With PBEsol+DMFT, we obtain for cobalt distannide [#140] a largest screened d-shell local moment in the paramagnetic phase of 0.183 μB, a maximum equal-time d-shell moment of 1.392 μB and a quasiparticle mass renormalisation of 1.357.

With HSEsol, we obtain for CoInSn₄ [#123] a density of electronic states g(E) within roughly 0.2 eV on either side of the Fermi level of 0.587 states/eV per atom.

With PBEsol+SOC, we obtain for MoSi [#198] (at the lattice parameters of VSi) a density of electronic states g(E) within roughly 0.2 eV on either side of the Fermi level of 0.610 states/eV per atom.

With evGW@r2SCAN, we obtain for SrLa₂S₂F₄ [#139] ((001) plane strained biaxially by +0.5%) a theoretical VBM–CBM gap of 4.5 eV.

Calculations on CaInCl₃ [#63] with DFT-r2SCAN yield a volume of 29 Å3/atom.

Calculations on SrPtP [#187] with DFT-HSE06 yield a density of electronic states g(E) within roughly 0.2 eV on either side of the Fermi level of 0.335 states/eV per atom and a mean Fermi velocity ⟨v_F⟩ of 7.943 10⁵ m/s.

Calculations on TiPdIn [#194] (at the lattice parameters of TiPdAl) with DFT-r2SCAN yield an average nearest-neighbor distance of 2.600 Å and an average of the 11 shortest interatomic distances from the In site of 2.763 Å.

Measurements on LiZnAs (F-43m) find a band gap of 1.51 eV. With GW (G0W0@HSE06), we obtain for half-Heusler lithium zinc arsenide [#216] a theoretical VBM–CBM gap of 1.7 eV.

Calculations on Sr4Ca2P3At3 [C2/m] with DFT-r2SCAN yield an average distance between Sr and its 3 nearest neighbours of 3.029 Å and an average distance between Ca and its 3 nearest neighbours of 2.880 Å.

With PBEsol+U, we obtain for CuAgB₂S₄ [#82] (+2.4% biaxial (100) strain at constant perpendicular cell length) a strain energy E_s of 12.00 meV per atom and an average in-plane normal stress (+ tensile, − compressive) of 5.280 GPa.

With PET-OMat-S (machine-learned potential), we obtain for Zn3SiAl [P63mc] (remark: doubtful: it relaxed to a cell whose proportions differ from the given one's by over 8%) an elastic stiffness coefficient c11 of 84.69 GPa, an elastic stiffness coefficient c12 of 86.40 GPa, an elastic stiffness coefficient c13 of 53.00 GPa, an elastic stiffness coefficient c33 of 92.95 GPa and an elastic stiffness coefficient c44 of 6.66 GPa.

Calculations on ordered RhCd₀.₅Hg₁.₅ [#65] with vdW-DF-cx yield a density of electronic states g(E) within roughly 0.2 eV on either side of the Fermi level of 0.384 states/eV per atom.

Calculations on Mg₂Zn₂S₃Te [#156] with DFT-r2SCAN yield a volume of 23 Å3/atom.

With DFT-HSE06, we obtain for Ga₄Al₃PAs₆ [#160] (under uniaxial strain of +1.5% in the [0001] direction) a theoretical direct gap E_g,dir of 1.705 eV, a strain energy E_s of 2.225 meV per atom and a tension-positive uniaxial stress of 2.103 GPa.

With rev-vdW-DF2, we obtain for ScGe₂TaO₆ [#38] a theoretical VBM–CBM gap of 3.0 eV.

Calculations on KLaBaF₆ [#143] with PET-MAD-S 1.6 (machine-learned potential) (remark: doubtful) yield an elastic stiffness coefficient c44 of 29.08 GPa, a Poisson's ratio (Hill) of 0.307, a longitudinal wave speed c_L in a polycrystal of 4.595 km s⁻¹, a v_t (polycrystal) of 2.423 km s⁻¹ and a Debye characteristic temperature from elastic data of 318.3 K.

Calculations on Ti₂NbAl₃ [#164] with PET-OMAD-S (machine-learned potential) yield a compression modulus of 115 GPa.

With PET-OMAD-S (machine-learned potential), we obtain for In₃NP₂ [#44] (remark: without LO-TO splitting) a highest phonon wavenumber at q = 0 (without LO–TO splitting) of 504 cm⁻¹.

Calculations on Lu₃GaSiGe₃O₁₄ [#12] with DFT-PBEsol (remark: doubtful: the cell and its end members may not have kept one structure) yield an energy relative to the composition-weighted average of Lu₄SiGe₃O₁₄ and Ga₄SiGe₃O₁₄ in their R3̄m forms of -8.393 meV per atom.

With DFT-r2SCAN, we obtain for Hf₃V₃C₂N₄ [#156] a volume of 10 Å3/atom.

Calculations on W3Te [Pm-3n] with DFT (LDA) yield a ΔH_f of 0.7 eV per atom.

Calculations on Ti₆Mn₄CoPd [#139] with DFT-PBEsol yield an elastic stiffness coefficient c33 of 338.4 GPa, an elastic stiffness coefficient c44 of 38.00 GPa, a Poisson's ratio (Hill) of 0.354, a longitudinal wave speed c_L in a polycrystal of 6.262 km s⁻¹, a v_t (polycrystal) of 2.974 km s⁻¹ and a Debye characteristic temperature from elastic data of 422.8 K.

With DFT-r2SCAN, we obtain for Pb₆HgS₆Se [#160] a ΔH_f of -0.4 eV per atom.

With DFT-HSE06, we obtain for cubic cesium sodium iron chloride ([001], [110] shear strain component = +1.5%) a minimum optical phonon frequency ω_min at the Γ point (imaginary modes negative) of 45.74 cm⁻¹.

With DFT (LDA), we obtain for double perovskite strontium aluminum tantalate [#225] (at 2 GPa) a volume of 11 Å3/atom.

Calculations on PtSn₃S₈ [#166] with DFT-PBEsol yield a Debye characteristic temperature from elastic data of 279.3 K.

Calculations on manganese tetrathiomolybdate [#10] with TM yield a net magnetic moment μ of 0.6 μ_B/atom.

Experimentally, GaP (phase not stated) has a band gap of 2.24 eV (indirect, approximate). Calculations on gallium(III) phosphide [#36] with SCAN yield a theoretical VBM–CBM gap of 1.7 eV.

With DFT (LDA), we obtain for Al₂NP [#115] a volume of 14 Å3/atom.

With SevenNet-0 (machine-learned potential), we obtain for ordered SnS₀.₄Te₀.₆ [#8] ((001) plane strained biaxially by +2%) a volume of 31 Å3/atom.

Calculations on GaAl₂BP₄ [#156] with DFT-r2SCAN (remark: without LO-TO splitting) yield a highest phonon wavenumber at q = 0 (without LO–TO splitting) of 700 cm⁻¹.

With DFT-PBEsol, we obtain for Ta₃In [#123] a minimum optical phonon frequency ω_min at the Γ point (imaginary modes negative) of 110.4 cm⁻¹, a phonon contribution to the basal-plane electrical resistivity at 300 K of 22.25 μΩ cm, a phonon-limited electrical resistivity ρ_c at 300 K of 42.97 μΩ cm, a dimensionless electron–phonon coupling λ_el-ph of 0.304 and a mean free path l_e of conduction electrons at 300 K of 6.554 nm.